Simulation summary

At the r2SCAN+rVV10 level, SnY8Ge3Te4 in R-3m, No. 166 shows an average volume of yttrium atoms by Bader partitioning of 16.8 Å3, an average volume of tin atoms by Bader partitioning of 40.4 Å3, an average volume of germanium atoms by Bader partitioning of 36.4 Å3 and an average volume of tellurium atoms by Bader partitioning of 41.3 Å3.

At the r2SCAN level, Ti2AuB2 in Cmmm shows an average volume of titanium atoms by Bader partitioning of 9.1 Å3, an average volume of gold atoms by Bader partitioning of 21.5 Å3 and an average volume of boron atoms by Bader partitioning of 9.5 Å3.

At the r2SCAN level, In4Ru2YCa in Amm2, No. 38 shows an average volume of calcium atoms by Bader partitioning of 13.9 Å3, an average volume of yttrium atoms by Bader partitioning of 16.8 Å3, an average volume of ruthenium atoms by Bader partitioning of 24.0 Å3 and an average volume of indium atoms by Bader partitioning of 24.2 Å3.

At the r2SCAN+U level, Cr4Y3LaO12 in Pm, No. 6 shows an average volume of lanthanum atoms by Bader partitioning of 16.6 Å3, an average volume of yttrium atoms by Bader partitioning of 12.1 Å3, an average volume of chromium atoms by Bader partitioning of 7.5 Å3 and an average volume of oxygen atoms by Bader partitioning of 11.8 Å3.

At the r2SCAN level, YPd4ZnAl2 in R-3m shows an average volume of yttrium atoms by Bader partitioning of 15.6 Å3, an average volume of palladium atoms by Bader partitioning of 22.6 Å3, an average volume of zinc atoms by Bader partitioning of 10.7 Å3 and an average volume of aluminum atoms by Bader partitioning of 8.1 Å3.

According to r2SCAN+rVV10, AlCsSi in P4/nmm, No. 129 has an average volume of cesium atoms by Bader partitioning of 36.6 Å3, an average volume of aluminum atoms by Bader partitioning of 9.7 Å3 and an average volume of silicon atoms by Bader partitioning of 37.7 Å3.

According to r2SCAN, LaIn6Bi in Cmmm has an average volume of lanthanum atoms by Bader partitioning of 24.6 Å3, an average volume of indium atoms by Bader partitioning of 27.8 Å3 and an average volume of bismuth atoms by Bader partitioning of 32.3 Å3.

According to r2SCAN, Pd3Sb2Se2 in C2/m has an average volume of palladium atoms by Bader partitioning of 17.7 Å3, an average volume of antimony atoms by Bader partitioning of 23.6 Å3 and an average volume of selenium atoms by Bader partitioning of 24.2 Å3.

At the r2SCAN level, Sn5Sb in P6/mmm, No. 191 shows an average volume of tin atoms by Bader partitioning of 27.4 Å3 and an average volume of antimony atoms by Bader partitioning of 30.5 Å3.

At the r2SCAN+U level, PbScPuO6 in P-31c shows an average volume of lead atoms by Bader partitioning of 22.0 Å3, an average volume of scandium atoms by Bader partitioning of 8.6 Å3, an average volume of plutonium atoms by Bader partitioning of 13.2 Å3 and an average volume of oxygen atoms by Bader partitioning of 15.6 Å3.

According to r2SCAN+U+rVV10, NiFr2Cl4 in I4/mmm, No. 139 has an average volume of francium atoms by Bader partitioning of 40.8 Å3, an average volume of nickel atoms by Bader partitioning of 10.7 Å3 and an average volume of chlorine atoms by Bader partitioning of 28.9 Å3.

According to r2SCAN, FeCeSiN in P4/nmm, No. 129 has an average volume of cerium atoms by Bader partitioning of 18.4 Å3, an average volume of iron atoms by Bader partitioning of 13.1 Å3, an average volume of silicon atoms by Bader partitioning of 13.4 Å3 and an average volume of nitrogen atoms by Bader partitioning of 14.7 Å3.

At the r2SCAN level, InZnMn2 in P4/mmm, No. 123 shows an average volume of manganese atoms by Bader partitioning of 14.4 Å3, an average volume of zinc atoms by Bader partitioning of 16.3 Å3 and an average volume of indium atoms by Bader partitioning of 20.6 Å3.

According to r2SCAN, PtSrSi in P213, No. 198 has an average volume of strontium atoms by Bader partitioning of 19.4 Å3, an average volume of platinum atoms by Bader partitioning of 32.6 Å3 and an average volume of silicon atoms by Bader partitioning of 17.0 Å3.

According to r2SCAN+U, FeInF6 in R-3 has an average volume of iron atoms by Bader partitioning of 7.2 Å3, an average volume of indium atoms by Bader partitioning of 11.1 Å3 and an average volume of fluorine atoms by Bader partitioning of 15.1 Å3.

According to r2SCAN+rVV10, LaCmO2Br2 in P4mm has an average volume of lanthanum atoms by Bader partitioning of 18.9 Å3, a Bader basin volume averaged over Cm sites of 18.3 Å3, an average volume of oxygen atoms by Bader partitioning of 12.4 Å3 and an average volume of bromine atoms by Bader partitioning of 30.7 Å3.

At the r2SCAN level, Ag6Al in R-3 shows an average volume of silver atoms by Bader partitioning of 17.8 Å3 and an average volume of aluminum atoms by Bader partitioning of 12.1 Å3.

According to r2SCAN, PtRhCoFe in I-4m2, No. 119 has an average volume of iron atoms by Bader partitioning of 9.9 Å3, an average volume of cobalt atoms by Bader partitioning of 10.4 Å3, an average volume of rhodium atoms by Bader partitioning of 15.3 Å3 and an average volume of platinum atoms by Bader partitioning of 17.8 Å3.

At the r2SCAN level, CsNaB2F8 in R-3, No. 148 shows an average volume of cesium atoms by Bader partitioning of 35.4 Å3, an average volume of sodium atoms by Bader partitioning of 8.3 Å3, an average volume of boron atoms by Bader partitioning of 1.0 Å3 and an average volume of fluorine atoms by Bader partitioning of 16.6 Å3.

At the r2SCAN+U+rVV10 level, Tl2Ni(H2P2O7)2·2H2O in P-1, No. 2 shows an average volume of thallium atoms by Bader partitioning of 29.1 Å3, an average volume of nickel atoms by Bader partitioning of 8.7 Å3, an average volume of hydrogen atoms by Bader partitioning of 1.4 Å3, an average volume of phosphorus atoms by Bader partitioning of 2.9 Å3 and an average volume of oxygen atoms by Bader partitioning of 16.0 Å3.

According to r2SCAN, BiPd4As3 in Imm2, No. 44 has an average volume of palladium atoms by Bader partitioning of 17.2 Å3, an average volume of bismuth atoms by Bader partitioning of 24.4 Å3 and an average volume of arsenic atoms by Bader partitioning of 18.2 Å3.

According to r2SCAN, AlRu2Si in Fm-3m, No. 225 has an average volume of ruthenium atoms by Bader partitioning of 17.9 Å3, an average volume of aluminum atoms by Bader partitioning of 4.3 Å3 and an average volume of silicon atoms by Bader partitioning of 10.4 Å3.

According to r2SCAN, Pd2ScSb in Pmmn, No. 59 has an average volume of scandium atoms by Bader partitioning of 10.6 Å3, an average volume of palladium atoms by Bader partitioning of 19.0 Å3 and an average volume of antimony atoms by Bader partitioning of 22.1 Å3.

According to r2SCAN, MgBi2O5 in Pbca, No. 61 has an average volume of bismuth atoms by Bader partitioning of 16.3 Å3, an average volume of magnesium atoms by Bader partitioning of 5.1 Å3 and an average volume of oxygen atoms by Bader partitioning of 14.8 Å3.

According to r2SCAN, P3-VNaS2 has an average volume of sodium atoms by Bader partitioning of 9.3 Å3, an average volume of vanadium atoms by Bader partitioning of 9.8 Å3 and an average volume of sulfur atoms by Bader partitioning of 26.9 Å3.

According to r2SCAN, Cu5Rh2 in C2/c, No. 15 has an average volume of rhodium atoms by Bader partitioning of 15.2 Å3 and an average volume of copper atoms by Bader partitioning of 11.1 Å3.

According to r2SCAN, KHgAlF6 in P-31c has an average volume of potassium atoms by Bader partitioning of 20.6 Å3, an average volume of mercury atoms by Bader partitioning of 19.8 Å3, an average volume of aluminum atoms by Bader partitioning of 3.0 Å3 and an average volume of fluorine atoms by Bader partitioning of 16.1 Å3.

According to r2SCAN, Tl3PdRh2Y2Gd in Amm2, No. 38 has an average volume of gadolinium atoms by Bader partitioning of 17.8 Å3, an average volume of yttrium atoms by Bader partitioning of 15.8 Å3, an average volume of rhodium atoms by Bader partitioning of 25.5 Å3, an average volume of palladium atoms by Bader partitioning of 20.5 Å3 and an average volume of thallium atoms by Bader partitioning of 25.2 Å3.

At the r2SCAN level, Nb5Ge3 in I4/mcm, No. 140 shows an average volume of niobium atoms by Bader partitioning of 15.6 Å3 and an average volume of germanium atoms by Bader partitioning of 18.5 Å3.

According to r2SCAN, IrCo2Fe in P4/mmm, No. 123 has an average volume of iron atoms by Bader partitioning of 10.1 Å3, an average volume of cobalt atoms by Bader partitioning of 10.7 Å3 and an average volume of iridium atoms by Bader partitioning of 17.7 Å3.

According to r2SCAN, TiTa3 in P4/mmm has an average volume of titanium atoms by Bader partitioning of 11.4 Å3 and an average volume of tantalum atoms by Bader partitioning of 20.0 Å3.

At the r2SCAN level, Ta4GaSiC2 in P-6m2 shows an average volume of tantalum atoms by Bader partitioning of 13.2 Å3, an average volume of gallium atoms by Bader partitioning of 18.7 Å3, an average volume of silicon atoms by Bader partitioning of 17.6 Å3 and an average volume of carbon atoms by Bader partitioning of 11.2 Å3.